{"formula": "VSeO5", "sg": "Pnma", "xc": "HSEsol", "net spin moment [μ_B/atom]": 0.14}
{"formula": "MoCr3O8", "sg": "Cmmm", "xc": "HSE", "net spin moment [μ_B/atom]": 0.67}
{"formula": "ReMn5Pt2", "sg": "P4/mmm", "xc": "r2SCAN+rVV10", "net spin moment [μ_B/atom]": 0.89}
{"formula": "CoBr2", "case": "sheet", "xc": "r²SCAN", "net spin moment [μ_B/atom]": 1.00}
{"formula": "TiReS4", "sg": "P-6m2", "xc": "PBE+D3(BJ)", "net spin moment [μ_B/atom]": 0.08}
{"formula": "TaMn6Al3As3", "sg": "P-6m2", "xc": "TPSS", "net spin moment [μ_B/atom]": 0.90}
{"formula": "manganese monoselenide", "sg": "P63/mmc", "case": "+0.5% biaxial strain in the (10-10) plane", "xc": "rSCAN", "net spin moment [μ_B/atom]": 0.00}
{"formula": "GdCuSn", "sg": "P63mc", "case": "+1% uniaxial strain along [1-100]", "xc": "GGA-PBEsol", "net spin moment [μ_B/atom]": 2.37}
{"formula": "Mg2Co3Pt3C2", "sg": "P-4m2", "xc": "WC", "net spin moment [μ_B/atom]": 0.38}
{"formula": "MnCoPd3Fe3", "sg": "P-4m2", "xc": "r²SCAN", "net spin moment [μ_B/atom]": 1.94}
{"formula": "Cs2MoNaF6", "sg": "Fm-3m", "case": "-1.2% biaxial strain in the (111) plane", "xc": "optB86b-vdW", "net spin moment [μ_B/atom]": 0.30}
{"formula": "FeRhAl2", "sg": "Fm-3m", "case": "on the lattice of LiRhAl2", "xc": "GGA-PBE", "remark": "doubtful", "net spin moment [μ_B/atom]": 0.07}